Computed values

When rock-salt TmSb is calculated with HSE06, the net magnetic moment μ is 0.76 Bohr magnetons per atom.
When a (10-10) thin film of RuCoCu (roughly 9 Å in thickness, outermost Cu sites occupied by Pd) is calculated with HSE06, the net magnetic moment μ is 1.12 Bohr magnetons per atom.
When the (1 1 0) TiRuFeAl surface (F-43m, cubic) (4.2 Å thick film) is calculated with PBEsol, the net magnetic moment μ is 0.38 Bohr magnetons per atom.
We ran HSE06 on a (110) thin film of Ti4AgZn (roughly 8 Å in thickness, outermost Ag sites occupied by Au) and found that its net magnetic moment μ is 0.43 Bohr magnetons per atom.
When FeNb2Te6 (C2/m, monoclinic) is calculated with HSE06, the net magnetic moment μ is 0.28 Bohr magnetons per atom.
We ran PBEsol on the (11-20) surface of Co4Pd (R-3m) (5.1 Å film) and found that its net magnetic moment μ is 1.47 Bohr magnetons per atom.
When Co2NiAl3 (P3m1) is calculated with r²SCAN, the net magnetic moment μ is 0.49 Bohr magnetons per atom.
We ran PBEsol on the (1 1 0) CoAg3Zn4 surface (P4/mmm, tetragonal) (6.0 Å thick film) and found that its net magnetic moment μ is 0.12 Bohr magnetons per atom.
When a (110) thin film of Ir2CoZn (roughly 8 Å in thickness, outermost Co sites occupied by Ni) is calculated with r²SCAN, the net magnetic moment μ is 0.39 Bohr magnetons per atom.
We ran v2-sregTM on InMn2Rh3 (P4/mmm) and found that its net magnetic moment μ is 1.42 Bohr magnetons per atom.
We ran vdW-DF2 on V2Fe2PtNi3 (I4mm) and found that its net magnetic moment μ is 0.74 Bohr magnetons per atom.
When the (100) surface of Cs4RuO4 (I4/m) (17.0 Å film) is calculated with HISS (remark: not the ground state), the net magnetic moment μ is 0.22 Bohr magnetons per atom.
We ran r²SCAN on the (11-20) Co2PdNi4 surface (R3m, rhombohedral) (5.0 Å thick film) and found that its net magnetic moment μ is 1.03 Bohr magnetons per atom.
When MnNiSn4 (I422, tetragonal) is calculated with BEEF-vdW, the net magnetic moment μ is 0.43 Bohr magnetons per atom.
When UFe2Si2 (I4/mmm) is calculated with vdW-DF-cx+SOC, the net magnetic moment μ is 0.01 Bohr magnetons per atom.
We ran r²SCAN on the (11-20) Co4PdNi surface (P-6m2, hexagonal) (5.1 Å thick film) and found that its net magnetic moment μ is 1.48 Bohr magnetons per atom.